| Compound | System | Theory | Remark | Transition-state C–H bond length for the bond being broken [Å] | Magnitude of the TS imaginary frequency with the slab atoms held fixed [cm⁻¹] | q_ads(TS), net Bader charge [e] | ZPVE correction to the forward barrier height [eV] |
|---|---|---|---|---|---|---|---|
| C₂H₄* → CH₂CH* + H* on Ir(111) already carrying 7.8 × 10¹⁴ CH/cm² | supercell area of 1.03 nm² | rev-vdW-DF2 | - | 1.53 | 669 | -0.21 | -0.13 |
| bond cleavage in HCOOH* yielding COOH* and H* on the (0001) facet of Ru after preadsorption of 1.9 C5H4Et per nm² | supercell area of 1.59 nm² | rev-vdW-DF2 | - | 1.35 | 266 | -0.64 | -0.11 |
| Ti(C₂H₅)I₃_ad → Ti(C₂H₄)I₃_ad + H_ad on Al-terminated γ-TiAl (110) | - | rev-vdW-DF2 | further bonds break past the saddle | 1.60 | 405 | -1.38 | -0.12 |
| the reaction CH3C(O)NCH2* → CH3C(O)NCH* + H* on Rh(111) | - | rev-vdW-DF2 | - | 1.51 | 789 | -0.45 | -0.15 |